formula  space group  system  theory  result
GaAs  F-43m  ordered alloy with Al on 1 of 4 Ga sites, neutral Ga3AlAs4 cell of symmetry P-43m  DFT (r2SCAN)  lattice constant a_avg expressed for the parent unit cell 5.672 Å; ΔV per Al atom vs. the undoped host 0.2 Å^3
Si  Fd-3m  ordered alloy formed by replacing 1 out of every 16 Si atoms with Zn, modeled as electrically neutral Si15Zn in a F-43m cell  DFT (r2SCAN)  lattice constant a_avg expressed for the parent unit cell 5.448 Å; ΔV per Zn atom vs. the undoped host 1.4 Å^3
AlN  P63mc  ordered alloy formed by replacing 1 out of every 4 Al atoms with Ga, WZ structure, P3m1 Al3GaN4 cell, charge state q = 0, Ga substituted on whole (0001) planes  DFT (r2SCAN)  lattice constant a_avg expressed for the parent unit cell 3.125 Å; average lattice constant ⟨c⟩ in terms of the host cell 5.037 Å; ΔV per Ga atom vs. the undoped host 2.1 Å^3
GaN  P63mc  ordered alloy formed by replacing 1 out of every 8 Ga atoms with Al, WZ structure, P3m1 Ga7AlN8 cell, charge state q = 0  DFT (r2SCAN)  lattice constant a_avg expressed for the parent unit cell 3.176 Å; average lattice constant ⟨c⟩ in terms of the host cell 5.168 Å; ΔV per Al atom vs. the undoped host -2.1 Å^3
Ge  Fd-3m  ordered alloy formed by replacing 1 out of every 16 Ge atoms with Mg, modeled as electrically neutral Ge15Mg in a F-43m cell  RPBE  lattice constant a_avg expressed for the parent unit cell 5.874 Å